DFT results

According to SevenNet-0 (machine-learned potential), a neutral Ag-on-Mg antisite (next to 4 Ag, 8 Ca and 2 Mg) in Ca3Mg2Ag (space group C2/m) (36-atom cell, from the pure elements) has a defect formation energy of -0.7 eV.
According to DFT-PBEsol, a neutral Ti-on-Fe antisite in Ti2MnFePt2Al2 (space group P-4m2, tetragonal) (supercell size: 32 atoms, reference: pure elements) (remark: doubtful) has a defect formation energy of 0.8 eV.
According to DFT (LDA), the neutral Cu interstitial in Y2ScN3 (space group Cmc21, orthorhombic) (supercell size: 36 atoms, reference: pure elements) (remark: doubtful: it includes the strain energy of another functional's geometry) has a defect formation energy of 2.4 eV.
According to MACE-MPA-0+D3(BJ) (machine-learned potential), a neutral P vacancy (site 3 of 8) in In3GaAl4P8 (space group P3m1) (48-atom cell, from the pure elements) has a defect formation energy of 1.4 eV.
At the DFT (LDA) level, a neutral vacancy on the S sublattice (site 2 of 4) in CdZn5S4Te2 (space group P3m1, trigonal) (supercell size: 36 atoms, reference: pure elements) (remark: doubtful: it includes the strain energy of another functional's geometry) shows a defect formation energy of 4.2 eV.
According to HSE06+D3(BJ), a neutral vacancy on the vanadium sublattice in Hf2VS4Se2 (space group P-3m1, trigonal) (supercell size: 36 atoms, reference: pure elements) (remark: doubtful: it includes the strain energy of another functional's geometry) has a defect formation energy of 5.0 eV.
At the DFT-PBEsol level, a neutral In interstitial in Zr6RuIn (space group R-3) (32-atom cell, from the pure elements) shows a defect formation energy of 1.3 eV.
According to r2SCAN+SOC, a neutral vacancy on the Pd sublattice (site 2 of 3) in Ca2Pd4Ga3Sb (space group P-4m2, tetragonal) (supercell size: 30 atoms, reference: pure elements) has a defect formation energy of 1.3 eV.
According to r2SCAN+D3(BJ), a neutral vacancy on the In sublattice (site 2 of 2) in InSbSTe2 (space group P1, triclinic) (supercell size: 30 atoms, reference: pure elements) (remark: doubtful) has a defect formation energy of 2.2 eV.
According to PET-OMat-S (machine-learned potential), a neutral As vacancy (site 2 of 2) in YScAs2O8 (space group I-4m2) (36-atom cell, from the pure elements) has a defect formation energy of 8.0 eV.
According to DFT-r2SCAN, a neutral vacancy on the Te sublattice in CsCrTe2 (space group R-3m, rhombohedral) (supercell size: 28 atoms, reference: pure elements) has a defect formation energy of 2.2 eV.
According to vdW-DF3-opt2, the neutral B interstitial in Zr3RuZn2 (space group P-3m1, trigonal) (supercell size: 36 atoms, reference: pure elements) (remark: doubtful: it includes the strain energy of another functional's geometry) has a defect formation energy of -0.1 eV.
According to DFT-PBEsol, a neutral vacancy on the Mn sublattice (next to 12 Mn) in Mn7Fe (space group Fm-3m, cubic) (32-site supercell, μ_Fe at the Fe-rich limit) has a defect formation energy of 2.5 eV.
At the SevenNet-l3i5 (machine-learned potential) level, a neutral vacancy on the O sublattice (site 3 of 3) in Sr2ZrTaO6 (space group P-1, triclinic) (supercell size: 30 atoms, reference: pure elements) shows a defect formation energy of 5.7 eV.
At the r2SCAN+D3(BJ) level, the neutral H interstitial in MgGeP2O8 (space group C2/m, monoclinic) (supercell size: 48 atoms, reference: pure elements) shows a defect formation energy of 2.1 eV.
According to PET-MAD-S 1.6 (machine-learned potential), a neutral Te vacancy (site 2 of 5) in MgHg4Te5 (space group Cm) (30-atom cell, from the pure elements) has a defect formation energy of 1.6 eV.
According to SOGGA, the neutral Xe interstitial in YScCSe (space group R3m, rhombohedral) (supercell size: 64 atoms, reference: pure elements) (remark: doubtful: it includes the strain energy of another functional's geometry) has a defect formation energy of 6.7 eV.
At the MACE-MPA-0 (machine-learned potential) level, a neutral vacancy on the Ag sublattice in Ba8RhPtAg2 (space group P2/m, monoclinic) (supercell size: 24 atoms, reference: pure elements) shows a defect formation energy of 0.3 eV.
According to DFT-HSE06, a neutral C interstitial in Hf3C2Sb (space group P63/mmc, hexagonal) (supercell size: 36 atoms, reference: pure elements) (remark: doubtful: it includes the strain energy of another functional's geometry) has a defect formation energy of 2.1 eV.
At the DFT-PBEsol level, a neutral Zn vacancy (next to 1 Se and 3 Te) in HgZn3SeTe3 (space group Amm2) (32-atom cell, from the pure elements) shows a defect formation energy of 1.7 eV.
According to DFT-PBEsol, a neutral Ti vacancy (5-fold site) in Ca4Ti4O11 (space group Pm) (38-atom cell, from the pure elements) has a defect formation energy of 3.5 eV.
At the DFT-PBEsol level, a neutral vacancy on the Ba sublattice (site 1 of 3) in Ba3MgTaNbO9 (space group P3m1, trigonal) (supercell size: 30 atoms, reference: pure elements) shows a defect formation energy of 9.3 eV.
At the DFT-r2SCAN level, the neutral N interstitial in ZrFe12 (space group Immm, orthorhombic) (26-site supercell, μ_Fe at the Fe-rich limit) shows a defect formation energy of -1.9 eV.
According to DFT (LDA), a neutral vacancy on the P sublattice (next to 3 Ru and 6 Y) in YRuP (space group P-62m, hexagonal) (supercell size: 27 atoms, reference: pure elements) (remark: doubtful: it includes the strain energy of another functional's geometry) has a defect formation energy of 4.7 eV.